Relaxed structures from a DFT study of Si on Hf's site next to a vacancy of Hf in HfSiO4 (I41/amd)

They can include metastable forms and reference structures, such as a clean host or a free molecule. Learned potentials proposed many of the starting structures, and made any amorphous part.

A periodic cell (Hf28O120Si31, net moment 2 μB), relaxed in HSE06:
179
Lattice="9.8859 3.2953 8.9375 3.2953 -9.8859 -8.9375 -3.2953 9.8859 -8.9375" pbc="T T T"
O 0.018 1.231 -15.918
O 1.197 -3.301 -14.491
O 1.219 -0.021 -13.814
Hf 3.307 -0.022 -13.375
Si -0.016 3.257 -13.42
O 3.309 -2.086 -12.993
O 3.378 2.064 -12.95
O -0.003 2.06 -12.286
O -0.055 4.484 -12.306
Si 3.291 -3.295 -11.86
Hf 0.008 0.014 -11.884
Si 3.325 3.291 -11.895
O 2.084 0.009 -11.497
O 4.503 -0.015 -11.494
O -2.083 6.582 -11.526
O 1.939 -3.288 -11.021
O 4.608 -3.293 -10.952
O 2.094 3.321 -10.843
O 4.528 3.327 -10.81
Si 3.276 -6.659 -10.445
Si 3.291 0.001 -10.395
Hf 0.003 3.284 -10.446
Hf 6.6 3.297 -10.429
O 6.554 -1.194 -10.056
O -0.013 1.198 -9.997
O 6.602 1.228 -10.01
O -0.005 5.374 -10.002
O 3.314 -7.955 -9.548
O 3.144 -5.345 -9.485
O 3.317 1.292 -9.385
O 3.306 5.398 -9.33
O 3.254 -1.098 -9.247
Si 6.597 -0.004 -8.954
Hf 3.298 3.316 -8.935
Si 0.002 6.584 -8.919
O 1.194 3.3 -8.533
O 5.402 3.315 -8.516
O 7.842 3.328 -8.5
O 1.297 -3.668 -8.378
Si 2.27 -5.005 -8.201
O 5.339 -6.539 -7.936
O 4.79 -2.931 -7.907
O 5.411 0.022 -7.85
O 7.812 -0.023 -7.885
O -1.215 6.579 -7.854
O 1.221 6.598 -7.857
O 1.199 0.027 -7.842
Hf 3.319 0.021 -7.535
Si -0.013 3.297 -7.453
Si 6.61 3.316 -7.444
Hf 3.302 6.594 -7.442
Si 6.356 -3.217 -7.312
O 3.291 2.08 -7.056
O 3.869 -2.272 -7.004
O 9.885 2.068 -7.036
O 3.295 4.507 -7.029
O 3.141 -4.739 -6.883
O 6.457 -4.525 -6.375
O -0.007 2.084 -6.376
O 6.606 2.106 -6.368
O -0.007 4.512 -6.379
O 6.625 4.535 -6.376
O -0.002 8.684 -6.367
O 6.628 -2.066 -6.236
Hf 0.013 0.001 -5.972
Si 3.294 3.283 -5.971
Hf 6.531 -6.596 -5.879
Si 3.368 -3.479 -5.917
Hf 6.591 0.029 -5.947
Si 9.885 3.212 -5.914
Hf -0.001 6.597 -5.922
Hf 6.62 6.576 -5.869
O 2.123 -0.131 -5.595
O 8.662 0.02 -5.579
O 2.091 6.599 -5.56
O 4.514 6.582 -5.582
O 4.53 0.007 -5.547
O 4.622 -6.628 -5.331
O 8.533 6.518 -5.347
O 2.111 -3.217 -4.952
O 8.656 -3.341 -4.877
O 2.081 3.281 -4.896
O 4.507 3.266 -4.896
O 8.657 3.303 -4.887
O 2.086 9.884 -4.887
O 4.53 -3.49 -4.809
Si 3.311 -0.043 -4.488
Si 9.861 0.008 -4.493
Hf -0.01 3.322 -4.477
Hf 6.576 3.297 -4.456
Si 3.314 6.589 -4.506
Hf 6.607 -3.301 -4.394
O 0.039 1.201 -4.067
O 6.586 1.221 -4.052
O 0.008 5.387 -4.065
O 6.677 -5.374 -4.02
O 6.585 -1.21 -4.003
O 6.481 5.359 -3.999
O 6.527 7.805 -3.994
O 3.37 7.818 -3.452
O 9.892 -5.378 -3.39
O 3.356 -1.248 -3.399
O 9.799 -1.222 -3.449
O 3.26 1.182 -3.415
O 9.805 1.233 -3.433
O 3.356 5.364 -3.45
Hf 3.302 -3.335 -2.951
Hf 9.897 -3.297 -3.013
Si 0.01 -0.026 -3.007
Si 6.584 0.018 -2.962
Hf 3.266 3.281 -3.015
Hf 3.282 9.903 -2.982
Si 6.561 6.581 -2.938
O 11.96 -3.318 -2.62
O 1.206 3.337 -2.576
O 5.352 3.264 -2.554
O 7.79 3.298 -2.559
O 5.377 9.902 -2.568
O 5.385 -3.287 -2.527
O 7.815 -3.303 -2.54
O 1.233 -0.102 -1.946
O 5.37 0.026 -1.886
O 7.791 0.035 -1.888
O 7.785 6.563 -1.877
O 5.373 6.591 -1.829
Hf 9.915 0.009 -1.582
Hf 3.243 6.617 -1.627
Si 6.604 -3.281 -1.465
Hf 3.297 -0.026 -1.502
Si 6.575 3.293 -1.489
Si 6.593 9.877 -1.5
O 9.942 -4.502 -1.06
O 3.289 -2.091 -1.064
O 9.84 -2.074 -1.142
O 3.282 2.071 -1.079
O 9.914 2.059 -1.052
O 3.263 4.522 -1.111
O 6.616 -2.064 -0.401
O 6.584 2.091 -0.402
O 6.559 4.51 -0.415
O 6.59 8.656 -0.43
O 6.606 11.078 -0.417
Hf 0.009 0.007 -0.069
Si 3.364 3.313 -0.061
Si 9.838 -3.26 -0.046
Hf 6.602 0.013 0.004
Si 9.884 3.281 0.012
Hf 6.589 6.584 0.001
O 2.064 0.023 0.43
O 4.503 -0.003 0.418
O 8.73 0.001 0.393
O 4.026 6.61 0.359
O 8.64 6.588 0.422
O 11.127 -2.989 0.974
O 8.702 -3.32 1.075
O 4.503 3.312 1.063
O 8.662 3.286 1.077
Si 9.861 -0.064 1.523
Si 3.292 0.008 1.495
Hf 6.581 3.292 1.498
Hf 6.588 9.88 1.472
O 6.622 -1.203 1.904
O 6.593 1.213 1.898
O 6.517 5.389 1.868
O 6.499 7.787 1.873
O 3.262 1.239 2.549
O 9.934 1.198 2.513
O 9.823 -1.232 2.639
Si 6.598 0.008 2.982
Si 6.547 6.585 2.963
O 5.379 3.303 3.381
O 7.803 3.307 3.39
O 7.782 6.598 4.008
O 7.812 0.047 4.052
Hf 9.88 -0.002 4.477
Si 6.584 3.299 4.463
O 9.884 2.071 4.835
O 6.568 2.089 5.542
O 8.671 3.22 6.991

A periodic cell (Hf28O120Si31, charge -1, net moment 1 μB), relaxed in HSE06:
179
Lattice="9.8859 3.2953 8.9375 3.2953 -9.8859 -8.9375 -3.2953 9.8859 -8.9375" pbc="T T T"
O -0.033 1.236 -15.928
O 1.195 -3.301 -14.492
O 1.217 -0.005 -13.818
Hf 3.314 0 -13.385
Si -0.032 3.264 -13.406
O 3.304 -2.083 -12.997
O 3.358 2.047 -12.942
O -0.026 2.064 -12.274
O -0.065 4.492 -12.294
Si 3.29 -3.288 -11.864
Hf 0.01 0.018 -11.885
Si 3.311 3.288 -11.918
O 2.08 0.003 -11.492
O 4.504 -0.02 -11.49
O -2.085 6.584 -11.524
O 1.94 -3.284 -11.02
O 4.604 -3.289 -10.954
O 2.088 3.318 -10.842
O 4.516 3.324 -10.818
Si 3.271 -6.659 -10.444
Si 3.289 -0.002 -10.396
Hf 0.003 3.289 -10.441
Hf 6.589 3.293 -10.441
O 6.555 -1.202 -10.05
O -0.012 1.199 -9.992
O 6.599 1.224 -10.013
O -0.004 5.379 -9.997
O 3.277 -7.965 -9.568
O 3.144 -5.348 -9.482
O 3.314 1.289 -9.384
O 3.306 5.398 -9.33
O 3.256 -1.098 -9.245
Si 6.596 -0.007 -8.956
Hf 3.297 3.315 -8.943
Si 0.001 6.593 -8.919
O 1.196 3.301 -8.53
O 5.402 3.315 -8.521
O 7.844 3.325 -8.5
O 1.304 -3.675 -8.374
Si 2.28 -5.014 -8.192
O 4.794 -2.944 -7.896
O 5.409 0.029 -7.852
O 7.813 -0.013 -7.888
O -1.217 6.576 -7.855
O 1.222 6.598 -7.858
O 5.451 -6.564 -7.826
O 1.201 0.025 -7.843
Hf 3.317 0.024 -7.533
Si -0.012 3.299 -7.45
Si 6.61 3.318 -7.447
Hf 3.301 6.591 -7.443
Si 6.368 -3.209 -7.303
O 3.292 2.082 -7.054
O 3.872 -2.274 -7.001
O 9.887 2.072 -7.033
O 3.298 4.506 -7.027
O 3.134 -4.74 -6.868
O -0.005 2.084 -6.377
O 6.603 2.11 -6.369
O -0.004 4.512 -6.378
O 6.625 4.539 -6.38
O -0.006 8.663 -6.381
O 6.517 -4.464 -6.312
O 6.63 -2.034 -6.25
Hf 6.459 -6.589 -6.01
Hf -0.001 0.001 -5.973
Si 3.296 3.283 -5.963
Si 3.368 -3.477 -5.911
Hf 6.588 0.033 -5.943
Si 9.884 3.222 -5.917
Hf -0.002 6.599 -5.919
Hf 6.614 6.576 -5.869
O 2.117 -0.13 -5.596
O 8.662 0.026 -5.578
O 2.091 6.597 -5.558
O 4.511 6.582 -5.582
O 4.525 0.011 -5.548
O 4.602 -6.636 -5.305
O 8.515 6.535 -5.329
O 8.671 -3.32 -4.871
O 2.108 -3.212 -4.95
O 2.081 3.282 -4.892
O 4.512 3.267 -4.894
O 8.656 3.299 -4.888
O 2.098 9.863 -4.882
O 4.526 -3.481 -4.802
Si 3.305 -0.041 -4.487
Si 9.861 0.011 -4.493
Hf -0.002 3.324 -4.472
Hf 6.575 3.298 -4.452
Si 3.313 6.587 -4.503
Hf 6.614 -3.318 -4.401
O 0.031 1.2 -4.067
O 6.587 1.221 -4.05
O 0.006 5.39 -4.063
O 6.656 -5.362 -4.011
O 6.583 -1.209 -4.007
O 6.478 5.361 -3.997
O 6.513 7.809 -3.988
O 3.358 5.361 -3.45
O 9.876 -5.382 -3.396
O 3.351 -1.244 -3.399
O 9.804 -1.219 -3.448
O 3.258 1.183 -3.418
O 9.808 1.235 -3.432
O 3.372 7.812 -3.446
Hf 9.898 -3.299 -3.017
Si 6.584 0.014 -2.963
Hf 3.274 3.28 -2.973
Hf 3.278 9.894 -2.98
Hf 3.307 -3.324 -2.944
Si 6.557 6.583 -2.935
O 11.956 -3.308 -2.623
O 1.195 3.333 -2.58
O 5.37 3.265 -2.556
O 7.8 3.297 -2.565
O 5.375 9.907 -2.565
O 5.384 -3.281 -2.521
O 7.82 -3.301 -2.536
O 1.227 -0.1 -1.948
O 5.373 0.027 -1.886
O 7.795 0.025 -1.892
O 7.783 6.576 -1.876
O 5.37 6.586 -1.825
Hf 9.916 0.007 -1.581
Hf 3.239 6.583 -1.618
Si 6.606 -3.281 -1.466
Hf 3.295 0.007 -1.497
Si 6.588 3.293 -1.487
Si 6.592 9.879 -1.498
O 9.943 -4.505 -1.062
O 3.288 -2.083 -1.062
O 9.845 -2.076 -1.142
O 3.281 2.084 -1.099
O 3.25 4.504 -1.126
O 9.913 2.057 -1.049
O 6.62 -2.065 -0.399
O 6.625 2.081 -0.415
O 6.599 4.518 -0.426
O 6.586 8.658 -0.429
O 6.607 11.08 -0.415
Hf 0.016 0.016 -0.068
Si 9.842 -3.263 -0.047
Hf 6.603 0.016 0.003
Si 3.287 3.311 0
Si 9.883 3.28 0.016
Hf 6.587 6.58 0.001
O 2.07 0.02 0.429
O 4.509 -0.004 0.415
O 8.737 -0.005 0.391
O 4.03 6.6 0.362
O 8.642 6.594 0.423
O 11.127 -2.992 0.977
O 4.581 3.304 0.983
O 8.702 -3.322 1.072
O 8.667 3.284 1.085
Si 9.867 -0.067 1.523
Si 3.298 0.002 1.496
Hf 6.56 3.29 1.494
Hf 6.586 9.885 1.471
O 6.627 -1.209 1.906
O 6.602 1.204 1.896
O 6.524 5.396 1.866
O 6.502 7.793 1.873
O 9.937 1.195 2.512
O 9.822 -1.233 2.64
O 3.312 1.195 2.584
Si 6.603 0.002 2.982
Si 6.554 6.59 2.962
O 5.357 3.304 3.36
O 7.793 3.303 3.399
O 7.791 6.598 4.005
O 7.817 0.045 4.053
Si 6.551 3.296 4.449
Hf 9.882 -0.001 4.48
O 9.883 2.07 4.834
O 6.547 2.085 5.534
Si 9.887 3.268 5.93
O 8.66 3.206 6.984

A periodic cell (Hf28O120Si31, charge -2), relaxed in HSE06:
179
Lattice="9.8859 3.2953 8.9375 3.2953 -9.8859 -8.9375 -3.2953 9.8859 -8.9375" pbc="T T T"
O -0.009 1.112 -16.026
O 1.202 -3.342 -14.478
O 1.2 -0.008 -13.798
Hf 3.282 0.001 -13.39
Si -0.03 3.272 -13.407
O 3.301 -2.085 -12.996
O 3.354 2.048 -12.943
O -0.022 2.074 -12.276
O -0.072 4.498 -12.289
Si 3.29 -3.289 -11.865
Hf 0.009 0.011 -11.926
Si 3.316 3.289 -11.918
O 2.076 0.001 -11.489
O 4.497 -0.024 -11.492
O -2.089 6.603 -11.515
O 1.943 -3.288 -11.017
O 4.606 -3.289 -10.955
O 2.088 3.322 -10.846
O 4.515 3.318 -10.814
Si 3.274 -6.641 -10.453
Si 3.286 -0.004 -10.397
Hf 0.004 3.282 -10.445
Hf 6.605 3.283 -10.434
O 6.551 -1.211 -10.049
O -0.012 1.199 -9.996
O 6.574 1.209 -10.023
O -0.004 5.373 -9.992
O 3.272 -7.952 -9.601
O 3.142 -5.336 -9.483
O 3.307 1.287 -9.384
O 3.305 5.399 -9.329
O 3.256 -1.099 -9.244
Si 6.589 -0.013 -8.956
Hf 3.305 -9.799 -8.872
Hf 3.298 3.315 -8.946
Si 0.005 6.588 -8.917
O 1.197 3.298 -8.531
O 5.372 3.318 -8.505
O 7.786 3.264 -8.547
O 1.307 -3.674 -8.364
Si 2.281 -5.016 -8.188
O 4.788 -2.946 -7.892
O 5.402 0.027 -7.853
O 7.802 -0.023 -7.886
O 1.226 6.597 -7.857
O 5.462 -6.529 -7.833
O 1.2 0.021 -7.843
O -1.21 6.569 -7.85
Hf 3.314 0.025 -7.532
Si -0.009 3.297 -7.451
Si 6.601 3.311 -7.451
Hf 3.303 6.591 -7.441
Si 6.362 -3.211 -7.301
O 3.288 2.081 -7.052
O 3.866 -2.276 -6.997
O 9.885 1.99 -6.953
O 3.292 4.508 -7.025
O 3.134 -4.74 -6.864
O -0.003 2.082 -6.378
O 6.604 2.108 -6.365
O 0.003 4.509 -6.378
O 6.624 4.536 -6.386
O -0.005 8.662 -6.376
O 6.521 -4.463 -6.307
O 6.619 -2.035 -6.249
Hf 6.449 -6.593 -6.016
Si 3.303 3.284 -5.963
Si 9.881 3.289 -5.971
Si 3.365 -3.479 -5.906
Hf 6.591 0.033 -5.942
Hf -0.008 6.6 -5.918
Hf 6.623 6.571 -5.871
O 2.118 -0.131 -5.595
O 8.651 -0.017 -5.564
O 2.092 6.599 -5.558
O 4.515 6.582 -5.582
O 4.524 0.009 -5.549
O 4.611 -6.596 -5.291
O 8.516 6.552 -5.325
O 8.671 -3.315 -4.872
O 2.104 -3.213 -4.946
O 2.086 3.28 -4.893
O 4.52 3.27 -4.897
O 8.67 3.308 -4.868
O 2.09 9.863 -4.884
O 4.525 -3.482 -4.8
Si 3.306 -0.042 -4.486
Si 9.859 -0.004 -4.493
Hf 0.002 3.322 -4.475
Hf 6.605 3.299 -4.457
Si 3.316 6.589 -4.505
Hf 6.614 -3.319 -4.4
O 0.032 1.206 -4.065
O 0.014 5.39 -4.065
O 6.671 -5.357 -4.005
O 6.573 -1.212 -4.002
O 6.59 1.219 -4.049
O 6.483 5.367 -3.999
O 6.511 7.817 -3.983
O 3.361 5.362 -3.455
O 9.867 -5.378 -3.403
O 3.354 -1.247 -3.402
O 9.805 -1.229 -3.438
O 3.265 1.187 -3.424
O 9.803 1.217 -3.429
O 3.374 7.812 -3.447
Hf 9.9 -3.302 -3.016
Si 6.58 0.014 -2.96
Hf 3.283 3.277 -2.979
Hf 3.269 9.897 -2.981
Hf 3.303 -3.324 -2.937
Si 6.559 6.588 -2.935
O 11.957 -3.286 -2.632
O 5.375 3.268 -2.556
O 7.802 3.299 -2.562
O 1.201 3.353 -2.586
O 5.372 9.924 -2.558
O 5.385 -3.286 -2.52
O 7.821 -3.296 -2.533
O 1.241 -0.082 -1.953
O 5.371 0.03 -1.882
O 7.794 0.02 -1.891
O 7.783 6.577 -1.876
O 5.371 6.587 -1.825
Hf 9.915 0.009 -1.583
Hf 3.241 6.582 -1.622
Si 6.606 -3.28 -1.465
Hf 3.276 0.001 -1.489
Si 6.592 3.297 -1.487
Si 6.587 9.912 -1.482
O 9.941 -4.505 -1.062
O 3.304 -2.095 -1.067
O 9.847 -2.076 -1.137
O 3.282 2.087 -1.1
O 3.263 4.506 -1.134
O 9.914 2.051 -1.049
O 6.621 -2.065 -0.398
O 6.633 2.084 -0.415
O 6.602 4.523 -0.427
O 6.585 8.666 -0.439
O 6.604 11.101 -0.391
Si 9.844 -3.264 -0.046
Hf 6.603 0.019 0.003
Si 3.296 3.317 -0.006
Si 9.884 3.279 0.008
Hf 6.591 6.591 0.001
O 2.115 -0.027 0.394
O 4.533 -0.002 0.43
O 8.74 -0.007 0.394
O 4.02 6.597 0.363
O 8.643 6.592 0.425
O 11.126 -2.99 0.98
O 4.591 3.298 0.973
O 8.703 -3.323 1.071
O 8.669 3.285 1.084
Si 9.867 -0.068 1.529
Si 3.304 -0.002 1.494
Hf 6.564 3.291 1.494
Hf 6.585 9.901 1.475
O 6.633 -1.21 1.91
O 6.61 1.205 1.899
O 6.523 5.394 1.866
O 6.5 7.786 1.865
O 9.934 1.195 2.519
O 9.819 -1.233 2.646
O 3.308 1.196 2.578
Si 6.599 0.003 2.985
Hf 9.884 3.297 2.974
Si 6.553 6.59 2.959
O 5.355 3.302 3.356
O 7.791 3.305 3.4
O 7.792 6.595 4
O 7.813 0.045 4.057
Si 6.547 3.297 4.449
Hf 9.876 0.009 4.492
O 9.884 2.082 4.842
O 6.54 2.082 5.528
Si 9.887 3.281 5.954
O 8.639 3.223 6.97

A periodic cell (Hf28O120Si31, net moment 2 μB), relaxed in DD-r2SCAN (26.9% exact exchange):
179
Lattice="9.8282 3.2761 8.9057 3.2761 -9.8282 -8.9057 -3.2761 9.8282 -8.9057" pbc="T T T"
O 0.025 1.241 -15.859
O 1.193 -3.279 -14.435
O 1.216 -0.017 -13.768
Si -0.013 3.241 -13.373
Hf 3.29 -0.022 -13.327
O 3.291 -2.074 -12.943
O 3.361 2.05 -12.9
O -0.057 4.463 -12.267
O -0.004 2.049 -12.247
Si 3.305 3.271 -11.852
Si 3.274 -3.277 -11.818
Hf 0.01 0.015 -11.842
O 2.073 0.005 -11.452
O -2.066 6.545 -11.485
O 4.481 -0.021 -11.449
O 1.93 -3.272 -10.984
O 4.583 -3.272 -10.915
O 2.079 3.301 -10.808
O 4.503 3.305 -10.774
Si 3.262 -6.616 -10.409
Si 3.274 -0.01 -10.358
Hf -0.003 3.266 -10.408
Hf 6.562 3.277 -10.392
O 6.52 -1.192 -10.011
O -0.013 1.194 -9.959
O 6.565 1.219 -9.972
O -0.004 5.342 -9.962
O 3.291 -7.907 -9.52
O 3.135 -5.31 -9.454
O 3.3 1.275 -9.355
O 3.29 5.362 -9.299
O 3.236 -1.105 -9.219
Si 6.561 -0.004 -8.921
Hf 3.277 3.291 -8.903
Si 0.004 6.547 -8.887
O 1.186 3.279 -8.499
O 5.368 3.293 -8.483
O 7.798 3.305 -8.469
O 1.297 -3.645 -8.345
Si 2.27 -4.973 -8.173
O 5.29 -6.517 -7.912
O 4.792 -2.912 -7.89
O 7.771 -0.019 -7.861
O 1.195 0.03 -7.819
O 5.381 0.02 -7.825
O -1.207 6.542 -7.829
O 1.218 6.559 -7.833
Hf 3.301 0.008 -7.508
Si -0.019 3.279 -7.428
Si 6.572 3.296 -7.42
Hf 3.286 6.553 -7.415
Si 6.349 -3.198 -7.29
O 3.871 -2.262 -6.988
O 3.272 2.06 -7.027
O 9.831 2.065 -7.011
O 3.277 4.478 -7.002
O 3.14 -4.708 -6.865
O 6.43 -4.5 -6.359
O -0.008 2.071 -6.358
O -0.006 4.488 -6.361
O 6.591 4.51 -6.361
O 6.57 2.092 -6.349
O -0.001 8.632 -6.349
O 6.603 -2.051 -6.218
Hf 0.014 0.003 -5.952
Si 3.277 3.258 -5.952
Hf 6.5 -6.556 -5.857
Si 3.362 -3.457 -5.902
Hf 6.556 0.03 -5.926
Si 9.83 3.2 -5.892
Hf 6.583 6.539 -5.855
Hf 0.001 6.558 -5.901
O 2.111 -0.137 -5.573
O 8.613 0.027 -5.554
O 4.491 6.542 -5.558
O 4.507 0.002 -5.523
O 2.08 6.559 -5.535
O 4.6 -6.582 -5.306
O 8.489 6.484 -5.332
O 2.105 -3.194 -4.95
O 8.609 -3.321 -4.861
O 4.484 3.246 -4.885
O 2.07 3.26 -4.883
O 8.607 3.289 -4.875
O 2.075 9.826 -4.875
O 4.513 -3.466 -4.797
Si 3.293 -0.045 -4.472
Si 9.806 0.01 -4.475
Hf -0.007 3.303 -4.462
Si 3.297 6.549 -4.489
Hf 6.574 -3.28 -4.377
Hf 6.54 3.28 -4.442
O 6.643 -5.341 -4
O 6.55 -1.204 -3.985
O 0.042 1.196 -4.049
O 6.549 1.216 -4.034
O 6.448 5.327 -3.986
O 0.011 5.354 -4.047
O 6.494 7.763 -3.98
O 9.837 -5.346 -3.381
O 3.339 -1.243 -3.39
O 9.743 -1.216 -3.44
O 3.242 1.176 -3.409
O 9.75 1.229 -3.422
O 3.338 5.331 -3.438
O 3.352 7.773 -3.442
Hf 9.843 -3.276 -3.001
Si 0.011 -0.026 -2.998
Si 6.547 0.019 -2.951
Hf 3.25 3.262 -3.005
Hf 3.265 9.844 -2.972
Hf 3.288 -3.315 -2.941
Si 6.526 6.544 -2.932
O 11.893 -3.294 -2.607
O 1.204 3.317 -2.565
O 5.346 9.845 -2.556
O 5.355 -3.27 -2.513
O 7.774 -3.284 -2.526
O 5.32 3.248 -2.541
O 7.747 3.279 -2.545
O 1.229 -0.101 -1.944
O 5.339 0.026 -1.883
O 7.749 0.035 -1.884
O 7.738 6.525 -1.873
O 5.338 6.553 -1.836
Hf 9.856 0.009 -1.572
Hf 3.229 6.579 -1.617
Si 6.568 -3.265 -1.458
Hf 3.279 -0.024 -1.496
Si 6.536 3.275 -1.483
Si 6.558 9.82 -1.497
O 9.889 -4.479 -1.052
O 3.272 -2.076 -1.055
O 9.787 -2.062 -1.132
O 3.265 2.06 -1.075
O 3.237 4.504 -1.091
O 9.857 2.046 -1.042
O 6.581 -2.052 -0.402
O 6.545 2.078 -0.404
O 6.515 4.486 -0.416
O 6.552 8.606 -0.433
O 6.572 11.015 -0.42
Hf 0.009 0.006 -0.071
Si 3.339 3.292 -0.059
Si 9.788 -3.243 -0.044
Hf 6.566 0.013 0.004
Si 9.827 3.264 0.012
Hf 6.528 6.548 0.003
O 2.052 0.028 0.432
O 4.481 -0.002 0.42
O 8.681 0.001 0.393
O 4.051 6.576 0.366
O 8.58 6.55 0.426
O 11.071 -2.968 0.967
O 8.655 -3.301 1.069
O 4.47 3.29 1.06
O 8.609 3.269 1.069
Si 9.81 -0.059 1.515
Si 3.274 0.009 1.49
Hf 6.541 3.274 1.492
Hf 6.553 9.826 1.468
O 6.588 -1.198 1.901
O 6.557 1.208 1.894
O 6.476 5.356 1.868
O 6.46 7.747 1.874
O 3.242 1.234 2.536
O 9.877 1.196 2.498
O 9.77 -1.223 2.621
Si 6.563 0.007 2.971
Si 6.512 6.548 2.954
O 5.349 3.283 3.373
O 7.761 3.288 3.381
O 7.772 0.047 4.033
O 7.742 6.56 3.99
Si 6.548 3.28 4.448
Hf 9.829 -0.001 4.458
O 9.829 2.058 4.82
O 6.531 2.074 5.517
O 8.62 3.199 6.96

A periodic cell (Hf28O120Si31, charge -1, net moment 1 μB), relaxed in DD-r2SCAN (26.9% exact exchange):
179
Lattice="9.8282 3.2761 8.9057 3.2761 -9.8282 -8.9057 -3.2761 9.8282 -8.9057" pbc="T T T"
O -0.031 1.245 -15.867
O 1.19 -3.28 -14.436
O 1.213 -0.001 -13.773
Si -0.031 3.247 -13.358
Hf 3.296 -0.002 -13.338
O 3.285 -2.071 -12.947
O 3.34 2.033 -12.893
O -0.068 4.47 -12.255
O -0.029 2.052 -12.235
Si 3.29 3.268 -11.876
Si 3.271 -3.27 -11.821
Hf 0.011 0.018 -11.842
O -2.069 6.546 -11.482
O 2.067 -0.002 -11.448
O 4.481 -0.026 -11.445
O 1.93 -3.268 -10.982
O 4.579 -3.269 -10.918
O 2.071 3.297 -10.808
O 4.489 3.301 -10.782
Si 3.257 -6.615 -10.407
Si 3.271 -0.013 -10.359
Hf -0.004 3.27 -10.403
Hf 6.55 3.272 -10.403
O 6.52 -1.202 -10.006
O -0.014 1.193 -9.954
O 6.56 1.215 -9.975
O -0.004 5.347 -9.958
O 3.258 -7.915 -9.537
O 3.132 -5.311 -9.452
O 3.296 1.272 -9.354
O 3.289 5.361 -9.299
O 3.237 -1.106 -9.216
Si 6.558 -0.008 -8.923
Hf 3.275 3.289 -8.912
Si 0.002 6.554 -8.887
O 1.187 3.28 -8.496
O 5.366 3.292 -8.488
O 7.799 3.301 -8.469
O 1.302 -3.653 -8.342
Si 2.279 -4.983 -8.164
O 4.793 -2.926 -7.878
O 7.771 -0.01 -7.863
O 5.409 -6.529 -7.8
O 1.196 0.027 -7.819
O 5.377 0.026 -7.827
O -1.21 6.538 -7.83
O 1.218 6.558 -7.834
Hf 3.299 0.01 -7.506
Si -0.018 3.279 -7.426
Si 6.571 3.296 -7.423
Hf 3.283 6.549 -7.417
Si 6.357 -3.191 -7.282
O 3.871 -2.264 -6.984
O 3.272 2.061 -7.026
O 9.831 2.068 -7.008
O 3.278 4.476 -7
O 3.128 -4.709 -6.848
O -0.007 2.07 -6.358
O 6.566 2.096 -6.351
O -0.004 4.488 -6.36
O 6.59 4.513 -6.365
O -0.006 8.61 -6.363
O 6.49 -4.44 -6.297
O 6.602 -2.021 -6.234
Hf 6.426 -6.552 -5.989
Hf -0.001 0.002 -5.952
Si 3.359 -3.455 -5.895
Hf 6.551 0.034 -5.923
Si 9.828 3.209 -5.895
Si 3.277 3.258 -5.944
Hf 6.576 6.538 -5.855
Hf -0.001 6.559 -5.898
O 2.104 -0.135 -5.573
O 8.612 0.031 -5.554
O 4.487 6.541 -5.558
O 4.5 0.005 -5.525
O 2.079 6.556 -5.534
O 4.579 -6.592 -5.279
O 8.469 6.5 -5.313
O 8.622 -3.3 -4.854
O 2.101 -3.189 -4.946
O 4.489 3.246 -4.883
O 2.069 3.26 -4.88
O 8.605 3.284 -4.875
O 2.086 9.804 -4.868
O 4.508 -3.458 -4.79
Si 3.286 -0.043 -4.472
Si 9.805 0.012 -4.475
Hf 0 3.303 -4.458
Si 3.295 6.547 -4.486
Hf 6.58 -3.298 -4.385
Hf 6.538 3.279 -4.437
O 6.621 -5.33 -3.993
O 6.547 -1.204 -3.989
O 0.032 1.195 -4.049
O 6.549 1.215 -4.032
O 6.444 5.329 -3.984
O 0.008 5.356 -4.046
O 6.478 7.766 -3.975
O 9.818 -5.35 -3.388
O 3.333 -1.239 -3.39
O 9.747 -1.213 -3.438
O 3.239 1.178 -3.411
O 9.752 1.23 -3.422
O 3.338 5.327 -3.44
O 3.354 7.767 -3.437
Hf 9.843 -3.279 -3.005
Si 6.547 0.014 -2.952
Hf 3.256 3.26 -2.964
Hf 3.261 9.834 -2.97
Hf 3.29 -3.305 -2.935
Si 6.521 6.545 -2.929
O 11.888 -3.286 -2.609
O 1.193 3.314 -2.569
O 7.755 3.278 -2.552
O 5.344 9.849 -2.553
O 5.353 -3.263 -2.507
O 7.779 -3.283 -2.521
O 5.337 3.247 -2.544
O 1.222 -0.099 -1.944
O 5.341 0.026 -1.884
O 7.752 0.024 -1.889
O 7.735 6.537 -1.873
O 5.335 6.548 -1.832
Hf 9.856 0.007 -1.571
Hf 3.224 6.545 -1.61
Si 6.569 -3.264 -1.46
Hf 3.276 0.007 -1.491
Si 6.549 3.274 -1.481
Si 6.555 9.822 -1.494
O 9.888 -4.483 -1.053
O 3.269 -2.069 -1.053
O 9.79 -2.065 -1.131
O 3.259 2.071 -1.092
O 3.229 4.483 -1.111
O 9.855 2.043 -1.039
O 6.584 -2.054 -0.401
O 6.585 2.068 -0.417
O 6.555 4.493 -0.428
O 6.547 8.607 -0.432
O 6.571 11.018 -0.418
Hf 0.015 0.014 -0.07
Si 9.791 -3.247 -0.045
Hf 6.566 0.015 0.003
Si 3.259 3.291 0.002
Si 9.825 3.262 0.016
Hf 6.526 6.543 0.003
O 2.057 0.022 0.431
O 4.485 -0.005 0.417
O 8.687 -0.006 0.392
O 4.052 6.564 0.368
O 8.582 6.556 0.427
O 11.07 -2.972 0.97
O 4.548 3.283 0.979
O 8.655 -3.303 1.065
O 8.613 3.267 1.077
Si 9.814 -0.063 1.514
Si 3.279 0.002 1.49
Hf 6.521 3.271 1.489
Hf 6.55 9.83 1.467
O 6.592 -1.205 1.902
O 6.565 1.198 1.892
O 6.483 5.363 1.866
O 6.462 7.752 1.874
O 9.879 1.193 2.497
O 9.768 -1.225 2.623
O 3.294 1.189 2.571
Si 6.567 0.001 2.971
Si 6.517 6.552 2.953
O 5.324 3.283 3.352
O 7.748 3.284 3.391
O 7.776 0.044 4.033
O 7.749 6.559 3.987
Si 6.513 3.276 4.434
Hf 9.829 -0.002 4.46
O 9.827 2.057 4.819
O 6.509 2.07 5.51
Si 9.83 3.249 5.908
O 8.608 3.187 6.955
